{"formula": "CHCHCCHCH₂CHC* on Pt(111)", "xc": "rev-vdW-DF2", "minimum adsorbate–surface C–Pt distance [angstrom]": 1.96, "max. C-C bond length (adsorbate) [angstrom]": 1.53}
{"formula": "polar orthorhombic hafnium oxide", "sg": "#29", "case": "tantalum atom occupying a hafnium lattice site (TaHf), charge -1, spin 1, about C1 symmetry, nucleus: Ta with 7 O at 2.12 to 2.31 Å, part of the defect and with the most spin", "xc": "HSE", "remark": "transition-metal guests' couplings missed their lab check; much of the isotropic part may be the PAW potential's error; the PAW potential made test molecules' isotropic parts too large; the electron may be partly the host's own; the orbital term is left out, and may be large; the isotropic part lacks core polarization; in a test radical the isotropic part was over 25% off the all-electron value", "Fermi contact term of the ¹⁸¹Ta hyperfine coupling [MHz]": -461}
{"formula": "a 3-atom Ag cluster on bare CoSi2(111), ending in a Si-Co-Si trilayer", "case": "lowest flat-lying form", "xc": "r²SCAN+rVV10", "shortest Ag-Ag distance in the cluster [angstrom]": 2.84, "d_min(Co_surf) [angstrom]": 2.50, "sum of the Bader charges of the cluster atoms [e]": 0.09, "net spin magnetization of the cluster by Hirshfeld partitioning [μB]": 0.0, "E_adh, frozen free-cluster reference (positive = bound) [eV]": 6.90}
{"formula": "reaction SiH2I2* → SiHI2* + H* on Si-terminated IrSi(011) (axes b < a < c) precovered with 4.4 PF3 per nm²", "case": "1.57 nm² cell", "xc": "RPBE//rev-vdW-DF2", "remark": "the barrier may be too low, as DFT didn't follow the whole path; it binds differently on the clean surface", "ΔΔE_TS (covered − clean, each vs. gas phase) [eV]": 2.41}
{"formula": "monoclinic gallium oxide", "case": "indium–beryllium complex (InGa–BeGa), charge 0, spin 1/2, on the Ga site with 4 O at a mean 1.84 Å and the Ga site with 6 O at a mean 2.00 Å, about C1 symmetry", "xc": "HSE", "spin population summed over all Be atoms [electrons]": -0.01, "spin population summed over all Ga atoms [electrons]": -0.01, "spin population summed over all In atoms [electrons]": 0.00, "spin population summed over all O atoms [electrons]": 1.02}
{"formula": "La₂Si₂O₇ (amorphous)", "case": "one Ar atom", "xc": "transition-state theory on PBE0-D3(BJ) on r²SCAN+rVV10 geometries", "remark": "not checked against measurements; a learned potential made the glass; uncertain by an order of magnitude or more; a real film may be far more permeable; in some cells one of the path's saddles is unconfirmed, so the barrier may be too low, or what the saddle joins is unconfirmed, or the top is approximate, as no saddle converged", "lg P at 25 °C (permeability P in mol/(m·s·Pa), dilute permeant, median over 5 cells)": -63.3, "lg P at 200 °C (permeability P in mol/(m·s·Pa), dilute permeant, median over 5 cells)": -45.3, "lg P at 400 °C (permeability P in mol/(m·s·Pa), dilute permeant, median over 5 cells)": -36.1, "lg P at 900 °C (permeability P in mol/(m·s·Pa), dilute permeant, median over 5 cells)": -26.8}
{"formula": "metal-ferroelectric-metal stack of (111)-oriented Pca2_1 Hf₀.₅Zr₀.₅O₂ and Pt(111) electrodes at zero bias", "case": "6 cation planes thick, ordered alloy, fcc Pt strained to fit the film, abrupt single-domain model, polarization counted from cubic fluorite, with 1/2 O added for each outermost cation at its top interface, polarized away from the top interface, planes counted from the interface that the polarization points away from", "xc": "r²SCAN+rVV10", "remark": "not checked against measurements; an electrode reconstructed", "layer-resolved density of states at EF for cation layer 1 [per eV per cation]": 0.015, "layer-resolved density of states at EF for cation layer 2 [per eV per cation]": 0.0011, "layer-resolved density of states at EF for cation layer 3 [per eV per cation]": 7.6e-05, "layer-resolved density of states at EF for cation layer 4 [per eV per cation]": 0.00011, "layer-resolved density of states at EF for cation layer 5 [per eV per cation]": 0.0020, "layer-resolved density of states at EF for cation layer 6 [per eV per cation]": 0.028}
{"formula": "trigonal divanadium nitride", "sg": "#162", "case": "vacancy-mediated migration of tin, on V's site, paired with a vacancy of V", "xc": "RPBE on r²SCAN geometries", "remark": "not checked against measurements; the host rearranges differently round the pair and the lone vacancy", "Eb(solute–vacancy), with Eb > 0 for attraction [eV]": 1.35}
{"formula": "P on Si's site near the interface of SiO2 on Si(001) (model 3)", "case": "3.4 Å into the Si from interface 1", "xc": "r²SCAN", "remark": "one site in one model; shallow levels aren't counted", "most stable charge state over the full Si bandgap [e]": 1}
{"formula": "a Si vacancy near the interface of HfO2 on Si(001)", "case": "4.6 Å into the Si from interface 2, the lower (001) face of Si against HfO2, at a site bonded to 4 Si", "xc": "TASK", "remark": "one site in one model; a nearby site is lower; a lower state of another sort isn't counted; the defect moves or rebonds away from this site; not converged with the cell's size; the same calculation in HSE06 missed its lab check", "effective U for charge state 0 [eV]": 1.41, "effective U for charge state -1 [eV]": 0.09}
{"formula": "reaction Ni(CH2CHCH2)(Cp)* → Ni(Cp)* + CH2CHCH2* on Al/Ni-terminated NiAl(110) precovered with 10.7 H per nm²", "case": "0.94 nm² cell", "xc": "optB88-vdW//rev-vdW-DF2", "remark": "the same calculation in rev-vdW-DF2 missed its lab check on clean surfaces' barriers; DFT didn't follow the whole path; the clean surface's value is doubtful", "ΔΔE_TS (covered − clean, each vs. gas phase) [eV]": -0.49}
{"formula": "α-quartz SiO2", "sg": "P3221", "case": "C on Si's site next to Zr on Si's site, charge +1, spin 1/2, about C1 symmetry", "xc": "HSE", "spin population summed over all C atoms [electrons]": 0.00, "spin population summed over all O atoms [electrons]": 1.01, "spin population summed over all Si atoms [electrons]": -0.01, "spin population summed over all Zr atoms [electrons]": 0.00}